With DFT-PBEsol, we obtain for AuNi6Pt (#123) ((001)-plane biaxial strain: -2.25%, cell clamped out of plane) an average nearest-neighbor distance ⟨d_NN⟩ of 2.502 Å, a shortest bond length from Ni to its first coordination sphere of 2.502 Å and a distance from nickel to the furthest atom in its first coordination sphere of 2.554 Å.

With HSE06+D3, we obtain for Ti2I5Br (Amm2) (+1% biaxial strain in the (001) plane) a cell length a of 6.405 Å, a unit-cell parameter b of 12.90 Å, a unit-cell edge length c of 7.146 Å, a ρ of 4.555 g cm⁻³, an average nearest-neighbor distance ⟨d_NN⟩ of 2.686 Å and a shortest bond length from Br to its first coordination sphere of 2.516 Å.

Calculations on Nb2Sn2S7Se (P3m1) with r²SCAN+D3(BJ) yield a mean atomic volume of 21 Å³/atom.

Calculations on GaIn2Sb3 (#12) (Immm configuration) with BEEF-vdW yield a theoretical energy band gap of 0.0 eV.

Calculations on Hf2Sn3S6Se4 (P3m1) with HSE06+D3 yield a mean atomic volume of 24 Å³/atom.

Calculations on Al8Cu4Eu (#139) with PBE+U yield a largest atomic spin magnetic moment of 6.680 μ_B.

With DFT-HSE06, we obtain for Al3AuIn3Ge2 (#189) (+1.2% isotropic strain within the (10-10) plane) (remark: doubtful) a strain energy of 2.219 meV atom⁻¹.

With DFT-r2SCAN, we obtain for NiMo5 (#12) a formation energy of 0.3 eV per atom.

Calculations on GaKGeO4 (#5) with CAM-B3LYP (remark: doubtful: it includes the strain energy of another functional's geometry) yield a configurational energy relative to the ordered I-4 structure containing 100% unlike pairs of 26.36 meV atom⁻¹.

With rVV10, we obtain for xenon (#229) (+2.4% [001]/[110] shear strain) a strain energy of 0.565 meV atom⁻¹ and a shear stress of 0.135 GPa.

With SevenNet-l3i5 (machine-learned potential), we obtain for Cu4AgCo3 (#25) (remark: without LO-TO splitting) a maximum zone-center phonon frequency (no LO-TO splitting) of 274 1/cm.

Calculations on Sc2GeSe (Cmcm) with PET-MAD-S 1.6 (machine-learned potential) yield a formation energy of -1.4 eV per atom.